With r2SCAN meta-GGA, we obtain for Pb₂ZrHfO₆ in R3m (uniaxially strained by -0.8% along [0001]) an electron band mass of 0.36 mₑ.
Calculations on Nb₄CN₃ in Pm3̄m (using the Hf₄CN₃ cell parameters) with DFT (PBEsol) yield a DOS within ~0.2 eV of E_F of 0.528 states/eV per atom.
With DFT (PBEsol), we obtain for Li₄SiCS₆ in C2 a V/N of 18.5 Å³/atom.
With r2SCAN+D3(BJ), we obtain for W₂V₂S₅Te₃ in Cm a DOS within ~0.4 eV of E_F of 0.418 states/eV per atom.
Calculations on ordered Al₀.₇₅In₀.₂₅As in P4̄3m (+1% [110] uniaxial strain, lateral dimensions fixed) with DFT (PBE) yield a strain energy of 0.854 meV atom⁻¹ and a uniaxial stress (tension positive) of 1.123 GPa.
Calculations on ordered AlP₀.₅As₀.₅ in R3m (under 6 GPa pressure) with revPBE+D3(BJ) yield a V/N of 19.6 Å³/atom.
With DFT (PBEsol), we obtain for GaBNP in P3m1 (under 10 GPa pressure) a V/N of 11.3 Å³/atom.
With r2SCAN meta-GGA, we obtain for NbO2F in P4/mmm a V/N of 15.2 Å³/atom.